WC gives SrBiS2Cl (C2/m) (on the lattice of CaBiS2Cl) a calculated lowest direct band-gap energy E_dir of 2.162 eV. HSE12s predicts that K₅CuO₄ (C2/m, no. 12) has a calculated lowest direct band-gap energy E_dir of 2.896 eV.